Simulation summary

compound; space group; system; theory; remark; result
TaC; Fm-3m; vacancy-mediated migration of potassium, on Ta's site, paired with a vacancy of Ta; DFT (r2SCAN); "not checked against measurements; activation energies built on it missed their lab check"; "Em (3D) 5.22 eV; highest transition-state energy among the impurity hops, referenced to the ground-state impurity–vacancy complex 3.03 eV"
Ge-N scission by HF at an oxidized Ge nitride surface (aqueous, cluster model GeF3-NHGe(OH)3); -; 3 further explicit waters, etchant at 1 mol/L, associative path; r2SCAN-D4/SMD//B3LYP-D4; this method missed its lab check; "Gibbs free energy of the fourth intermediate (adduct) relative to the separated reactants at 25 °C -79.7 kJ mol⁻¹; relative Gibbs energy of transition state 5 (Ge–N scission, 25 °C, separated reactants = 0) -34.2 kJ mol⁻¹; Gibbs free energy of the product complex relative to the separated reactants at 25 °C -76.6 kJ mol⁻¹"
Ge(110), with one H on each top Ge atom; -; etch step (*Ge)(*GeH)2Ge• + CH2F2(g) → (*Ge)(*GeH)2GeF + CH2F(g) (the dangling bond taking F from CH2F2), 1.36 nm² cell; transition-state theory on r2SCAN+rVV10; "this method missed its lab check on barriers; semilocal DFT tends to lower or remove radicals' barriers"; "log10 of the elementary-step rate per free surface site in s⁻¹ from the gas at p = 1 Torr and T = 25 °C -13.7; log10 of the elementary-step rate per free surface site in s⁻¹ from the gas at p = 1 Torr and T = 250 °C -6.5; log10 of the elementary-step rate per free surface site in s⁻¹ from the gas at p = 1 Torr and T = 600 °C -2.4; base-10 logarithm of the first-order rate constant in s⁻¹ for reaction of the adsorbed reactant at 25 °C -6.2; base-10 logarithm of the first-order rate constant in s⁻¹ for reaction of the adsorbed reactant at 250 °C 1.9"
clean (100) facet of ZrN; -; ordered monolayer of the amine C8H19N (R-NH2 → RNH2*, R = octyl); r2SCAN+rVV10 on rev-vdW-DF2 geometries; "not checked against measurements; a small difference, which magnifies errors"; "ΔE_rxn per additional molecule for a coverage change from 3.18 to 3.82 nm⁻² (exothermic if negative) -1.5 eV; ΔE_rxn per additional molecule for a coverage change from 3.82 to 4.77 nm⁻² (exothermic if negative) -1.3 eV"
cubic In2O3; -; carbon dopant on an oxygen site, net spin 0 μB at charge +6 and 1 μB at charge +5; HISS; "it has rearranged away from the named sites; one charge is never the lowest (negative U); an unsure charge correction; the host also self-traps holes; such values missed their lab check"; vertical optical emission energy, defect to valence band, charge +5 before capture 1.29 eV
fluorinated α-Al2O3(0001), with 15.3 F per nm²; -; ligand transfer F* + In(CH3)3 → CH3* + InF(CH3)2, which hands CH3 to a top Al atom (originally bonded to 3 O and 3 F), 1.37 nm² cell; HSE06-D3(BJ)//r2SCAN+rVV10; not checked against measurements; "adsorption energy of the unreacted molecule (negative = exothermic) -0.55 eV; reaction energy from the separated reactants to the separated products 1.58 eV; reaction energy from the separated reactants to the adsorbed products, before desorption 0.36 eV; desorption energy (E_des) of the gas-phase product 1.22 eV"
single Al adatom on Ti(0001) with both in-plane lattice constants reduced by 1.5%; -; -; transition-state theory on r2SCAN+rVV10 with PBEsol's prefactor; not checked against measurements; single-path hopping rate in the most favourable direction at 25 °C 1.4e+11 s⁻¹
gas-phase oxidative addition Rh(MeCp) + CH3CH2I → Rh(C2H5)(MeCp)I; -; -; PW6B95-D3(BJ)//ωB97X-D3(BJ); the same calculation in ωB97M-V missed its lab check on transition metals' reaction enthalpies; reaction enthalpy ΔHr (298 K) -260.1 kJ mol⁻¹
zinc blende ZnO with Se on 2.08% of the anion sites; -; stress-free, Zn48O47Se cell; HSE06 on r2SCAN+rVV10 geometries; this method missed its lab check; theoretical band gap (counting any defect levels) 2.2 eV
ordered Hf0.5Zr0.5O2; Pc; defect pair of a silicon dopant on a hafnium site and a tungsten dopant on a hafnium site, polar orthorhombic phase, Hf and Zr in alternate (001) planes, charge -1, spin 3/2, about C1 symmetry, nucleus: Zr with 7 O at 2.06 to 2.30 Å, 3.34 Å from the atom with the most spin; r2SCAN on HSE06 geometries; "hardly checked against measurements for such a metal; the isotropic part lacks core polarization; in a test radical the isotropic part was over 25% off the all-electron value"; anisotropic component (A∥ − A_iso)/2 of the ⁹¹Zr hyperfine tensor 0.27 MHz
Si at the coincidence-site interface formed by Ir(111) and wurtzite-type AlN(000-1) with N termination; -; one solute atom per 0.77 nm², matched at 4:3 surface cells, rotated by 30°, AlN strained by 1% and 1%; RPBE; "not checked against measurements; an idealized interface, with no sites tried inside the AlN"; segregation energy at the most stable site, relative to a substitutional site in bulk Ir (negative = favorable segregation) -1.11 eV
4H-SiC; P63mc; scandium dopant on a carbon site, 4H polytype, hexagonal (h) C site, charge +3, 2 unpaired electrons, Sc relaxed off the site, like an interstitial beside a vacancy, no free-carrier scattering, 1e20 defects/cm³; PBEsol (partly with r2SCAN force constants) + T-matrix and Boltzmann transport; "the same calculation in r2SCAN missed its lab check on dopants that give free carriers; leaves out scattering by the defect's spin or reorientation; from a small supercell, whose images affect the defect strongly"; "mean phonon-defect scattering rate at 2 THz (mass perturbation only) 0.12 ns⁻¹; mean phonon-defect scattering rate at 3 THz (mass perturbation only) 0.70 ns⁻¹; mean phonon-defect scattering rate at 4 THz (mass perturbation only) 2.7 ns⁻¹; mean phonon-defect scattering rate at 6 THz (mass perturbation only) 30 ns⁻¹; mean phonon-defect scattering rate at 8 THz (mass perturbation only) 80 ns⁻¹; mean phonon-defect scattering rate at 12 THz (mass perturbation only) 36 ns⁻¹"
palladium segregated at the Mo(110)∥TiN(001) coincidence interface; -; one solute atom per 0.84 nm², matched at 12:10 surface cells, rotated by 26.2°, TiN strained by -1.9% and -4.1%; DFT (r2SCAN); "not checked against measurements; an idealized interface, with no sites tried inside the TiN"; segregation energy at the most stable site, relative to a substitutional site in bulk Mo (negative = favorable segregation) -1.26 eV
Ru(acac)3 adsorbed on Ru(0001) precovered with 5.0 CH3 per nm²; -; 1.59 nm² cell, acac: acetylacetonate; RPBE//rev-vdW-DF2; the same calculation in rev-vdW-DF2 missed its lab check on clean surfaces; "Ead (negative = bound) 3.17 eV; change in adsorption energy relative to the clean surface (positive = weaker binding) 2.12 eV"
GaAs(110), with one OH on each top Ga and one H on each top As; -; "band of the Mo-Cl stretch of Cl bonded to Mo (mixed with the skeletal bend at Mo bonded to Cl and three O; one mode per cell) at the reacting site after the step O-H* + MoO2Cl2 → O-MoO2Cl* + HCl, 1.4 nm² cell"; rev-vdW-DF2; the product may have lower forms; ω_harm 432 1/cm
transition state in the aqueous oxidation of the Ge-H bond of GeH2(GeH3)-H (a cluster model of germanium) by ClO⁻; -; "3 further explicit waters, etchant at 1 mol/L, one-step oxidation; at this point: Ge-O forms, H-O forms, Ge-H breaks and O-Cl breaks"; ωB97M-V/SMD//B3LYP-D4; -; "Ge–H(leaving group) Wiberg bond index 0.63; IAO-derived charge of the germanium center 0.28 e; intrinsic atomic orbital (IAO) charge of the departing hydrogen 0.06 e; Wiberg bond order of the Ge–O bond being formed 0.14"
AlN; -; defect pair of a titanium dopant on an aluminum site and the hydrogen interstitial, charge -2, spin 1, about Cs symmetry, nucleus: H with 1 Ti at 1.76 Å and 2 Al at 1.78 Å, part of the defect, 1.76 Å from the atom with the most spin; DD-PBE0 on HSE06 geometries; -; "isotropic hyperfine constant a of the ¹H nucleus -17.2 MHz; T(¹H) (A∥ = A_iso + 2T) 9.32 MHz; N↑ − N↓ in the atom's Voronoi cell 0.102 electrons"
Zn2SiO4 (amorphous); -; reaction Zn-O + CH3OH → Zn-OCH3 + H-O of one molecule with one Zn-O bond, at one 1.97 Å bond picked as typical, with the attacked Zn bonded to 4 O, and the leaving O to 1 Si and 2 Zn at angles of 117° and 130° to the bond, at the transition state; r2SCAN+rVV10; "a learned potential made the glass; other bonds change too; leaves out any barrier to the bond's final parting"; "Bader charge on the attacked Zn atom 1.32 e; leaving O Bader charge -1.45 e; Bader charge on the O atom of the molecule -1.21 e; net atomic charge of the transferred H from Bader analysis 0.67 e"
buckled-dimer Si0.5Ge0.5(100)p(2×2) surface without adsorbates; -; "surface Si atom (bonded to Si and 2 Ge, and to F of the adsorbate; 0.4 Å below the adsorbate-free surface's top heavy atom; one of 2 alike) beside reacted XeF2 (split into Xe (with no bond to the surface) and 2 × F (on Si)), coverage 0.82 per nm²"; PBEsol ΔSCF on r2SCAN+rVV10 geometries; "its lab check passed, but had no case like this; one random arrangement of the alloy; other products may be lower"; "Si 2p3/2 binding energy (referenced to the vacuum level of the adsorbate-free surface, calibrated to one measured line) 105.00 eV; XPS chemical shift of Si 2p3/2 from the substrate component 0.70 eV"
amorphous Ta2O5 with 4.7 OH per nm²; -; "C atom (in C9H24N3Zr; bonded to 2 H, N and C; one of 3 alike) of the adsorbed product of the step O-H* + Zr(NEtMe)4 → O-Zr(NEtMe)3* + HNEtMe, coverage 0.79 per nm²"; r2SCAN ΔSCF on r2SCAN+rVV10 geometries; "not checked against measurements; one small patch, and a learned potential made the glass; the surface is metastable, as it has a lower form; the product may have lower forms"; "C 1s XPS binding-energy shift from gaseous TEMAZ C bonded to 2 H, N and C -0.72 eV; initial-state part of the C 1s shift (relative to C bonded to 2 H, N and C in gaseous Zr(NEtMe)4) 0.25 eV; final-state (screening) part of the C 1s shift (relative to C bonded to 2 H, N and C in gaseous Zr(NEtMe)4) -0.97 eV"
oxygen-vacancy–sulfur complex near the interface of o-Hf0.5Zr0.5O2(100) grown on a-SiO2; -; 0.7 Å into the orthorhombic Hf0.5Zr0.5O2 from interface 1; hybrid DFT (HSE06); "one site in one model; shallow levels aren't counted; the defect moves or rebonds away from this site; includes a wider rearrangement of the stack; a more oxidized form may be more stable"; "stable charge state with the Fermi level at the VBM of orthorhombic Hf0.5Zr0.5O2 6 e; favored charge state at EF = EC of orthorhombic Hf0.5Zr0.5O2 0.00 e"
monoclinic HfO2; P21/c; silver dopant on a hafnium site, charge +2, spin 1/2, about C1 symmetry, nucleus: O with 3 Hf at 2.06 to 2.11 Å, 2.61 Å from the atom with the most spin; r2SCAN on HSE06 geometries; in a test radical the isotropic part was over 25% off the all-electron value; "isotropic part of the ¹⁷O hyperfine tensor -18.7 MHz; uniaxial hyperfine constant b of the oxygen-17 nucleus (A∥ = a + 2b) -19.5 MHz"
amorphous Ga-Zn oxide (Ga:Zn = 1:5); -; "Zn atom (with a share of the trapped electrons; neighbours O at 1.95, 1.99 and 2.04 Å; nearest metal Zn at 2.41 Å; 1.83 Å from the defect) at an O vacancy holding one H (charge -1; as H on metal; the missing O was bonded to 4 Zn; nearest metals Zn at 1.6 Å, Zn at 1.8 Å, Zn at 1.8 Å, Zn at 2.5 Å and Zn at 3.4 Å)"; r2SCAN ΔSCF; "not checked against measurements; a learned potential made the glass; metals trap two of the electrons, and in HSE06 such forms are almost never as stable as charge +1; without the cell's charged background, about 0.2 eV higher per unit of positive charge"; zinc 2p core-level binding energy minus its mean value in the film without defects -0.21 eV
ordered GeSe0.75S0.25; P-1; palladium interstitial, an ordered alloy; r2SCAN+rVV10 with HSE06 band edges; a lower state may be missing; "zero-phonon line energy E_ZPL for capture of an electron by the defect with charge +2 1.18 eV; reorganisation energy λ for electron capture by a centre of charge +2 0.13 eV; photoluminescence linewidth at room temperature for recombination of a conduction-band electron with the defect in charge state +2 0.20 eV"
a Si vacancy near the interface of SiO2 on Si0.75Ge0.25(110) strained to Si; -; 4.7 Å into the Si0.75Ge0.25 from interface 1, at a site bonded to 1 Ge + 3 Si, Fermi level at the VBM of Si0.75Ge0.25, against Si; HISS; "one site in one model; not checked against measurements"; "ΔEf, charge state 0 4.01 eV; ΔEf, charge state -1 4.87 eV; ΔEf, charge state -2 6.07 eV"
amorphous Ga-Zn oxide (Ga:Zn = 1:1); -; "Ga atom (bonded to 4 O; 3.68 Å from the defect) at an O vacancy holding one H (charge -1; as H on metal; the missing O was bonded to 2 Ga and 1 Zn; nearest metals Ga at 1.2 Å, Ga at 1.7 Å, Zn at 2.7 Å, Ga at 3.5 Å and Zn at 3.6 Å)"; DFT (r2SCAN); "such values missed their lab check; a learned potential made the glass; metals trap two of the electrons"; "C_Q(⁷¹Ga) 10.9 MHz; EFG tensor asymmetry 0.63"
gas-phase proton-transfer reaction WOF2I2 + HI → WOFI3 + HF; -; -; r2SCAN-D4//ωB97X-D3(BJ); the same calculation in ωB97M-V missed its lab check on transition metals' reaction enthalpies; reaction enthalpy ΔHr (298 K) 47.1 kJ mol⁻¹
initially bare Si(100), with buckled dimers (p(2×2)), after adsorbing 10.2 N per nm²; -; 1.18 nm² cell; HSE06//r2SCAN+rVV10; "a rebuilt layer, which a real surface needn't reach; r2SCAN+rVV10 missed its lab check on level shifts"; vacuum-level shift ΔE_vac from the unmodified surface, with the slab-interior potential as reference 0.14 eV
SiH2CH3 adsorbed on Si-terminated Mo3Si(110) precovered with 5.9 I per nm²; -; 1.35 nm² cell; rev-vdW-DF2; this method missed its lab check on clean surfaces; "E_form (ref. CH4(g), SiH4(g), H2(g)) 0.28 eV; change in adsorption energy relative to the clean surface (positive = weaker binding) 1.36 eV"
PF3(ads) → PF2(ads) + F(ads) on Al-terminated NiAl(100); -; -; harmonic transition-state theory on RPBE//rev-vdW-DF2; further bonds break past the saddle; "log10 of the forward rate coefficient in s⁻¹ at 200 °C 12.8; log10 of the forward rate coefficient in s⁻¹ at 300 °C 12.9; log10 of the forward rate coefficient in s⁻¹ at 400 °C 12.9; log10 of the reaction probability per incident gas molecule at 300 °C 0.0"
bare TiN(111), ending in Ti; -; Ru atom (bonded to 3 Ti of the surface) of reacted RuO4 (split into Ru (on Ti) and 4 × O (on Ti)), coverage 1.08 per nm²; PBEsol ΔSCF on r2SCAN+rVV10 geometries; "its lab check passed, but had no case like this; its calibration, in a metal, may not carry over; other products may be lower; less sure for a transition metal in a compound"; binding energy of the Ru 3d5/2 photoemission line (zero at the Fermi level, calibrated using one measured line) 278.81 eV
α-quartz GeO2; P3121; defect pair of an aluminum dopant on a germanium site and the hydrogen interstitial, charge 0, atom: O with 1 H at 0.99 Å, 1 Ge at 1.82 Å and 1 Al at 1.89 Å, 1.0 Å from the defect; r2SCAN ΔSCF; such values missed their lab check; "ΔEB(O 1s) relative to the perfect crystal 2.08 eV; O 1s initial-state CLS vs. defect-free bulk 1.40 eV; core-hole screening component of the oxygen 1s XPS chemical shift vs. the defect-free crystal 0.68 eV"